Calculated properties

Cs2MgS2O6 (space group R-3m) | PBEsol | calculated density 4.095 g/cm^3 | nearest-neighbor distance averaged over all atoms 1.874 Å | cell parameter a 5.420 Å | length of lattice vector c 21.52 Å | average Mg-site bond length (6 nearest neighbors) 2.152 Å
zirconium tin titanium oxide ZrSn2TiO8 (space group I-4) | PBE | calculated density 6.111 g/cm^3 | nearest-neighbor distance averaged over all atoms 1.971 Å | cell parameter a 5.063 Å | length of lattice vector c 10.69 Å | average Ti-site bond length (4 nearest neighbors) 1.877 Å
rock salt lanthanum arsenide, -2% (001) biaxial strain | PBEsol | calculated density 6.441 g/cm^3 | nearest-neighbor distance averaged over all atoms 2.995 Å | shortest La–neighbor distance in the first coordination shell 2.995 Å | first-shell La bond distance (max.) 3.072 Å | strain perpendicular to the (001) plane 0.527 %
rock salt zirconium nitride | PBEsol | calculated density 7.449 g/cm^3 | cell parameter a 4.544 Å [measured: density = 7.32 g/cm³ (theoretical density), a = 4.567 Å (NaCl type)]
cubic barium zirconate (space group Pm-3m) | PBEsol | calculated density 6.285 g/cm^3 | nearest-neighbor distance averaged over all atoms 2.264 Å | cell parameter a 4.181 Å | average Zr-site bond length (6 nearest neighbors) 2.090 Å [measured: density = 6.26 g/cm³ (cubic, theoretical (X-ray) density), a = 4.182 Å (cubic perovskite)]
BaMoSb2 (space group I4/mmm) | PBEsol | calculated density 7.098 g/cm^3 | nearest-neighbor distance averaged over all atoms 2.978 Å | cell parameter a 4.193 Å | length of lattice vector c 25.38 Å | average Mo-site bond length (8 nearest neighbors) 2.858 Å
bct indium | PBE | calculated density 6.930 g/cm^3 | nearest-neighbor distance averaged over all atoms 3.355 Å [measured: density = 7.3 g/cm³ (distorted fcc)]
Cd6S4SeTe (space group P3m1) | PBEsol | calculated density 5.256 g/cm^3 | nearest-neighbor distance averaged over all atoms 2.548 Å | cell parameter a 4.212 Å | length of lattice vector c 20.75 Å | average Cd-site bond length (4 nearest neighbors) 2.588 Å